Simulation summary

crystal  symmetry  case  theory  remark  result
monoclinic HfO2  #14  Ti–S complex (Ti_Hf–S_O)  r²SCAN  -  binding energy (positive if they attract) (S_O(+4) + Ti_Hf(0) → S_O–Ti_Hf(+4)) 1.47 eV; binding energy (positive if they attract) (S_O(+2) + Ti_Hf(0) → S_O–Ti_Hf(+2)) 0.73 eV; binding energy (positive if they attract) (S_O(0) + Ti_Hf(0) → S_O–Ti_Hf(0)) 0.67 eV; binding energy (positive if they attract) (S_O(0) + Ti_Hf(-1) → S_O–Ti_Hf(-1)) 0.65 eV; binding energy (positive if they attract) (S_O(0) + Ti_Hf(-2) → S_O–Ti_Hf(-2)) 0.75 eV
zinc blende Si0.5Ge0.5  #216  O–vacancy complex (O_i–V_Ge), ordered alloy phase  HSE  v_Ge–O_i can rearrange into a lower defect; v_Ge(-1) can rearrange into a lower defect  binding energy (positive if they attract) (Fermi level at mid-gap) 2.54 eV